interstitial oxygen close to the interface of a-HfO$_{2}$ on 1L MoS$_{2}$, 0.2 Å into the monolayer MoS2 from interface 2, bonded to 1 Hf + 1 S at charge 0, bonded to 1 H + 2 Hf at charge -2
functional: r2SCAN+rVV10
remark: one site in one model; shallow levels aren't counted; the defect moves or rebonds away from this site; its depth differs with its charge
energetically favoured charge state with the Fermi level at the valence-band maximum of single-layer MoS$_{2}$: 0.00 e
stable defect charge at E$_{C}$ − E$_{F}$ = 0 in 1L MoS$_{2}$: -2 e

dangling O bond (O bonded to only one Si) near the amorphous SiO$_{2}$/single-layer MoS$_{2}$ interface, a-SiO$_{2}$ side of interface 2, d = 2.4 Å
functional: HSE06+D3(BJ)
remark: one site in one model; shallow levels aren't counted
energetically favoured charge state with the Fermi level at the valence-band maximum of single-layer MoS$_{2}$: 0.00 e
stable defect charge at E$_{C}$ − E$_{F}$ = 0 in 1L MoS$_{2}$: -1 e